At the r²SCAN+rVV10 with HSE06 band edges level, Bi-site Pb in monoclinic BiCuO₂ (P2₁/m) shows a (0/-1) thermodynamic transition level above the valence band edge of 0.04 eV and a (0/-1) thermodynamic transition level below the conduction band edge of 1.79 eV.
At the r²SCAN with HSE06 band edges level, a Sn-site vacancy in tetragonal Ag₂MgSnS₄ (I4̄) shows an unpaired-spin count for q = +2 of 0.00, an unpaired-spin count for q = 0 of 0.00, an unpaired-spin count for q = -1 of 1 and an unpaired-spin count for q = -2 of 0.00.